{"formula": "additional F atom in a-Cu50Ta50", "case": "average over simulation cells, lowest-energy site half occupied, in equilibrium with F2 treated as an ideal gas", "xc": "PBEsol on rescaled r2SCAN geometries", "remark": "not checked against measurements; a learned potential made the glass", "log₁₀ P (gas pressure P in bar) at 25 °C": -67.0, "log₁₀ P (gas pressure P in bar) at 100 °C": -51.8, "log₁₀ P (gas pressure P in bar) at 400 °C": -25.0}
{"formula": "additional O atom in a-TaC", "case": "mean across models, occupation ½ of the energetically most favourable site, ideal triplet O2 gas", "xc": "PBEsol on rescaled r2SCAN geometries", "remark": "not checked against measurements; the glass itself settled at a site, which makes this unsure; a most stable site has a host atom moved to another place, and a lower one may have been missed; a site's energy may be too low, if the glass itself settled; a learned potential made the glass", "log₁₀ P (gas pressure P in bar) at 25 °C": -122.0, "log₁₀ P (gas pressure P in bar) at 100 °C": -95.6, "log₁₀ P (gas pressure P in bar) at 400 °C": -48.9}